[r2SCAN+rVV10] amorphous SiO2 surface with an OH density of 4.1 nm⁻², reaction O-H* + SiMe3(OMe) → O-SiMe3* + MeOH (first ligand exchange), 1.45 nm² surface cell (remark: one patch of a glass that a learned potential made): zero-point correction to the activation barrier (from the adsorbed state) = -0.02 eV, zero-point correction to the transition-state energy (relative to the separated reactants) = 0.00 eV, zero-point correction to the adsorption energy before reaction = 0.02 eV, zero-point correction to the reaction energy (from the separated reactants to the separated products) = 0.02 eV
[r2SCAN+rVV10] otherwise H-passivated Si(001)-2×1 surface with rebonded SB steps, reaction Si(SiH3)4(g) → Si(SiH3)3* + SiH3* (dissociative adsorption) at two neighbouring rebonded atoms at a step's foot (bare Si and bare Si), 4.73 nm² surface cell: zero-point correction to the activation barrier (from the adsorbed state) = -0.03 eV, zero-point correction to the transition-state energy (relative to the separated reactants) = -0.04 eV, zero-point correction to the adsorption energy before reaction = -0.01 eV, zero-point correction to the reaction energy (from the separated reactants to the product) = 0.02 eV
[r2SCAN+rVV10] bare monoclinic ZrO2(-111), etch step *ZrBr + HBr(g) → *ZrBr-Br + H (on 1 O) (HBr splitting its H-Br bond; once the site has reacted with 1 HBr), 1.33 nm² cell (remark: the saddle covers only a later part of the step): zero-point correction to the activation barrier (from an intermediate) = 0.00 eV, zero-point correction to the transition-state energy (relative to the separated reactants) = 0.02 eV
[r2SCAN+rVV10] hydroxylated (-111) surface of monoclinic HfO2, bearing 2.3 terminal and 2.3 bridging OH groups per square nanometre, reaction O-H* + HfCp(NMe2)3 → O-Hf(NMe2)3* + CpH (first ligand exchange), 1.31 nm² surface cell: zero-point correction to the activation barrier (from the adsorbed state) = -0.10 eV, zero-point correction to the transition-state energy (relative to the separated reactants) = -0.14 eV, zero-point correction to the adsorption energy before reaction = -0.04 eV, zero-point correction to the reaction energy (from the separated reactants to the separated products) = -0.05 eV
[r2SCAN+rVV10] otherwise clean Si(001)-(2×1) with a Ge top layer, reaction BH* → B* + H* (decomposition of an adsorbed fragment; the group's H moves to a surface Ge atom that is two bonds from its site) bridging the two atoms of one dimer (Ge and Ge), 2.36 nm² surface cell: zero-point correction to the activation barrier = -0.11 eV
[r2SCAN+rVV10] otherwise hydrogen-terminated 4H-SiC(0001) surface with steps one bilayer high, reaction SiH3* + H* → SiH2* + H2(g) (elimination from an adsorbed fragment; the group's H leaves with the other site's H, and its Si atom bonds to that site) at an atom of a step's edge and the lower terrace's nearest (C-SiH3 and Si-H), 2.62 nm² surface cell: zero-point correction to the activation barrier (from the start of the path) = -0.10 eV, zero-point correction to the reaction energy (to the separated products) = -0.19 eV